Calculated properties

With r2SCAN, we obtain for orthorhombic calcium platinum germanide Ca2PtGe in Amm2 a number of electrons in occupied 5d states per Pt atom of 9.3, a Pt 5d-band center vs. E_F (occupied states) of -3.30 eV, a number of electrons in occupied 4s states per Ge atom of 1.7, a Ge 4s-band center vs. E_F (occupied states) of -8.61 eV, a number of electrons in occupied 4p states per Ge atom of 3.8 and a Ge 4p-band center vs. E_F (occupied states) of -2.39 eV.
Calculations on orthorhombic Sc3Rh5 intermetallic in Cmmm with r2SCAN yield a number of electrons in occupied 3d states per Sc atom of 1.8, a Sc 3d-band center vs. E_F (occupied states) of -2.44 eV, a number of electrons in occupied 4d states per Rh atom of 8.4 and a Rh 4d-band center vs. E_F (occupied states) of -2.40 eV.
With r2SCAN, we obtain for tetragonal platinum aluminum germanide PtAl4Ge in P4/mmm a number of electrons in occupied 4p states per Ge atom of 3.2 and a Ge 4p-band center vs. E_F (occupied states) of -4.26 eV.
With r2SCAN, we obtain for cubic YScRhPd intermetallic in F-43m a number of electrons in occupied 4d states per Y atom of 2.1, an Y 4d-band center vs. E_F (occupied states) of -2.75 eV, a number of electrons in occupied 3d states per Sc atom of 1.7, a Sc 3d-band center vs. E_F (occupied states) of -2.37 eV, a number of electrons in occupied 4d states per Rh atom of 8.4 and a Rh 4d-band center vs. E_F (occupied states) of -2.57 eV.
With r2SCAN, we obtain for hexagonal Re6RhPt intermetallic in P-6m2 a number of electrons in occupied 5d states per Re atom of 5.9, a Re 5d-band center vs. E_F (occupied states) of -3.17 eV, a number of electrons in occupied 4d states per Rh atom of 8.2, a Rh 4d-band center vs. E_F (occupied states) of -3.04 eV, a number of electrons in occupied 5d states per Pt atom of 8.7 and a Pt 5d-band center vs. E_F (occupied states) of -4.51 eV.
Calculations on tetragonal lanthanum silver telluride LaAgTe2 in P-42_1m with r²SCAN+rVV10 yield a number of electrons in occupied 4d states per Ag atom of 9.9, a centroid of the occupied Ag 4d PDOS (E_VBM = 0) of -3.73 eV, a number of electrons in occupied 5d states per La atom of 1.9, a number of electrons in occupied 4f states per La atom of 0.2, a centroid of the occupied La 4f PDOS (E_VBM = 0) of -1.19 eV and a number of electrons in occupied 5s states per Te atom of 1.7.
Calculations on Ba2IrPt3Sb4 in P-4m2 with r2SCAN yield a number of electrons in occupied 5p states per Ba atom of 6.0, a Ba 5p-band center vs. E_F (occupied states) of -13.56 eV, a number of electrons in occupied 5d states per Ir atom of 8.4, an Ir 5d-band center vs. E_F (occupied states) of -2.32 eV, a number of electrons in occupied 5d states per Pt atom of 9.2 and a Pt 5d-band center vs. E_F (occupied states) of -3.57 eV.
With r2SCAN, we obtain for InTiIrO6 in P42nm a number of electrons in occupied 5s states per In atom of 0.5, a centroid of the occupied In 5s PDOS (E_VBM = 0) of -5.88 eV, a number of electrons in occupied 5p states per In atom of 0.6, a centroid of the occupied In 5p PDOS (E_VBM = 0) of -4.63 eV, a number of electrons in occupied 3d states per Ti atom of 1.9 and a centroid of the occupied Ti 3d PDOS (E_VBM = 0) of -4.06 eV.
With r²SCAN+rVV10, we obtain for triclinic C22H34Al2N2 in P-1 a number of electrons in occupied 2p states per N atom of 3.5, a centroid of the occupied N 2p PDOS (E_VBM = 0) of -4.65 eV, a number of electrons in occupied 1s states per H atom of 0.8, a centroid of the occupied H 1s PDOS (E_VBM = 0) of -5.55 eV, a number of electrons in occupied 3p states per Al atom of 1.3 and a centroid of the occupied Al 3p PDOS (E_VBM = 0) of -3.05 eV.
Calculations on ErPt2 in Fd-3m with r2SCAN yield a number of electrons in occupied 5d states per Er atom of 2.1, an Er 5d-band center vs. E_F (occupied states) of -3.22 eV, a number of electrons in occupied 5d states per Pt atom of 8.9 and a Pt 5d-band center vs. E_F (occupied states) of -3.71 eV.
Calculations on tetragonal Zr5Mn4Cu intermetallic in P4/mmm with r2SCAN yield a number of electrons in occupied 4d states per Zr atom of 3.3, a Zr 4d-band center vs. E_F (occupied states) of -1.81 eV, a number of electrons in occupied 3d states per Mn atom of 5.6, a Mn 3d-band center vs. E_F (occupied states) of -2.77 eV, a number of electrons in occupied 3d states per Cu atom of 9.6 and a Cu 3d-band center vs. E_F (occupied states) of -3.48 eV.
With r2SCAN, we obtain for rhombohedral Pb4ZrSb3O13 in R3m a number of electrons in occupied 6s states per Pb atom of 1.8, a Pb 6s-band center vs. E_F (occupied states) of -8.47 eV, a number of electrons in occupied 6p states per Pb atom of 1.0, a Pb 6p-band center vs. E_F (occupied states) of -5.71 eV, a number of electrons in occupied 4d states per Zr atom of 1.7 and a Zr 4d-band center vs. E_F (occupied states) of -6.44 eV.
With r2SCAN, we obtain for tetragonal Sr2Ag3Zn4Sn intermetallic in P-4m2 a number of electrons in occupied 4d states per Ag atom of 9.9, an Ag 4d-band center vs. E_F (occupied states) of -5.18 eV, a number of electrons in occupied 3d states per Zn atom of 10, a Zn 3d-band center vs. E_F (occupied states) of -7.52 eV, a number of electrons in occupied 5s states per Sn atom of 1.7 and a Sn 5s-band center vs. E_F (occupied states) of -7.44 eV.
With r2SCAN, we obtain for tetragonal Ni4GaAl3 intermetallic in P4/mmm a number of electrons in occupied 3p states per Al atom of 2.4 and an Al 3p-band center vs. E_F (occupied states) of -4.61 eV.
Calculations on monoclinic C8H6O4 in P2_1/c with r²SCAN+rVV10 yield a number of electrons in occupied 2p states per C atom of 2.3, a centroid of the occupied C 2p PDOS (E_VBM = 0) of -6.40 eV, a number of electrons in occupied 1s states per H atom of 0.6, a centroid of the occupied H 1s PDOS (E_VBM = 0) of -6.90 eV, a number of electrons in occupied 2p states per O atom of 4.1 and a centroid of the occupied O 2p PDOS (E_VBM = 0) of -5.85 eV.
With r2SCAN, we obtain for Mn2CoGe in Imm2 a number of electrons in occupied 4p states per Ge atom of 3.4 and a Ge 4p-band center vs. E_F (occupied states) of -4.51 eV.